With HSE06, we obtain for tetragonal LaIrSiP (P4/nmm, No. 129) a lowest optical-branch frequency at the BZ center (negative for an imaginary mode) of 72.23 1/cm.
Calculations on orthorhombic SrLuAgSe3 (Cmcm, No. 63) with r²SCAN yield a lowest optical-branch frequency at the BZ center (negative for an imaginary mode) of 37.63 1/cm.
With HSE06, we obtain for monoclinic Cu2HgGeSTe2Se (Cm, No. 8) a lowest optical-branch frequency at the BZ center (negative for an imaginary mode) of 24.95 1/cm.
Calculations on tetragonal Ga3BP4 (P-4m2, No. 115) with PBEsol yield a lowest optical-branch frequency at the BZ center (negative for an imaginary mode) of 85.77 1/cm.
Calculations on PtPd2Cd (P4/mmm) with r²SCAN yield a lowest optical-branch frequency at the BZ center (negative for an imaginary mode) of 110.8 1/cm.
With PET-MAD-S 1.6 (machine-learned potential), we obtain for hexagonal Na2Cu2SeTe (P-6m2, No. 187) a lowest optical-branch frequency at the BZ center (negative for an imaginary mode) of 44.34 1/cm.
Calculations on Ba3FeBi2O9 (P-3m1) (+4.5% shear strain between [11-20] and [1-100]) with r²SCAN yield a lowest optical-branch frequency at the BZ center (negative for an imaginary mode) of 69.81 1/cm.
With r2SCAN+D3(BJ), we obtain for γ-InSe (R3m) a lowest optical-branch frequency at the BZ center (negative for an imaginary mode) of 40.48 1/cm.
Calculations on tetragonal NaMg4Sb3 (P4/mmm, No. 123) (at 2 GPa) with MACE-MPA-0 (machine-learned potential) yield a lowest optical-branch frequency at the BZ center (negative for an imaginary mode) of -42.88 1/cm.
Calculations on InAl3N3As (Pm) (at 16 GPa) with HSE06 yield a lowest optical-branch frequency at the BZ center (negative for an imaginary mode) of 73.24 1/cm.
Calculations on rhombohedral potassium metaniobate with LDA yield a lowest optical-branch frequency at the BZ center (negative for an imaginary mode) of 155.0 1/cm, a mean clamped-ion dielectric constant of 5.797, a n_avg (long-wavelength limit, mean over directions) of 2.408 and a birefringence Δn (n_e − n_o) of -0.058. In the lab, KNbO3 (Amm2) shows an electronic permittivity of 4.69 and a refractive index of 2.33 (at 633 nm). In the lab, KNbO3 (orthorhombic, Amm2) shows a size of the birefringence of 0.1789 (single crystal, at 532 nm).
With HSE06, we obtain for tetragonal BaTa2P2 (I4/mmm, No. 139) a lowest optical-branch frequency at the BZ center (negative for an imaginary mode) of 77.09 1/cm.
Calculations on rhombohedral PtMn (R-3m, No. 166) with r²SCAN (remark: not the ground state; doubtful) yield a lowest optical-branch frequency at the BZ center (negative for an imaginary mode) of 54.23 1/cm.
With r²SCAN, we obtain for tetragonal AgCuIn (I4mm, No. 107) ((100) biaxial strain, ε_∥ = -4.5%, ε_⊥ = 0) a lowest optical-branch frequency at the BZ center (negative for an imaginary mode) of 131.5 1/cm.
Calculations on orthorhombic cobalt monoaluminide (Pmmn, No. 59) with HSE06 (remark: doubtful: it relaxed to a cell whose proportions differ from the given one's by over 8%) yield a lowest optical-branch frequency at the BZ center (negative for an imaginary mode) of -309.4 1/cm.
With LDA, we obtain for tetragonal ScKTe2 (P-42_1m, No. 113) a lowest optical-branch frequency at the BZ center (negative for an imaginary mode) of -80.29 1/cm.